{"formula": "Au2S2IBr", "sg": "P1", "xc": "r2SCAN-L", "remark": "doubtful: it includes the strain energy of another functional's geometry", "energy of mixing from AuSBr and AuSI in the P-1 structure [meV/atom]": -1.074}
{"formula": "MoPdZn2 intermetallic", "sg": "P4/mmm, tetragonal", "case": "on the lattice of NbPdZn2", "xc": "hybrid DFT (HSE06)", "calculated band gap [eV]": 0.00}